First-principles data

1. underdense amorphous InGaZnO4 of density 4.75 g/cm³, O atom (bonded to 2 Ga and 1 Zn at 1.82 to 2.10 Å), defect-free, quenched sample 4: DFT-r2SCAN (remark: such values missed their lab check; a learned potential made the glass) quadrupole coupling C_Q of ¹⁷O 5.39 MHz, field-gradient asymmetry η 0.81